Computed values

We ran r2SCAN (grain ang: 13, mesh ang: 32, relaxed ang: 9) on a Σ27(115) Co GB with O_i in cavity 1 and found that its segregation energy per defect is -0.99 eV and its boundary energy is 0.23 J/m².